First-principles data

According to DFT-r2SCAN, monoclinic In3PAsSb in No. 8 (remark: doubtful: the gap is so narrow that the bands may be crossed or inverted) has a calculated E_g^dir of 0.099 eV.

At the PBE+D3(BJ) level, orthorhombic GaB3N2P2 in No. 44 (+0.8% biaxial strain in the (010) plane) (remark: without LO-TO splitting) shows a maximum zone-center phonon frequency (no LO-TO splitting) of 1184 1/cm.